With r2SCAN meta-GGA, we obtain for an In atom (bonded to 6 O; 3.73 Å from the defect) at an O vacancy with one H 2.7 Å away (charge -1; as H on metal; the missing O was bonded to 1 In and 2 Zn; the metals nearest to the vacant site are Zn at 1.2 Å, Zn at 1.8 Å, In at 2.3 Å, Ga at 2.9 Å and Ga at 2.9 Å) in amorphous InGaZnO4 (remark: such values missed their lab check, which had only other elements; a learned potential made the glass; metals trap two of the electrons, and in HSE06 such forms are almost never as stable as charge +1; the sign means little, as η is near 1) a ¹¹⁵In quadrupolar coupling constant C_Q of -297 MHz and a quadrupole asymmetry parameter η of 0.95.

With ωB97M-V//ωB97X-D3(BJ), we obtain for an intermediate of the gas-phase ligand exchange TaI5 + Al(N(CH3)2)3 → Ta(N(CH3)2)I4 + Al(N(CH3)2)2I (singlet, with both the old and the new bonds) (remark: not checked against measurements) a H − H(separated reactants) at 298 K of -123.9 kJ/mol.